First-principles data

* negatively charged NV center in diamond with cap-site germanium: PBE (216 sites) zero-field splitting D 2069 MHz, contact coupling a of ¹³C at C1 124 MHz
* negatively charged NV center in cubic SiC strained by (−0.9%, +1.7%, 0%): PBE spin-spin tensor zero-field splitting D 1610 MHz, rhombic splitting E 38.1 MHz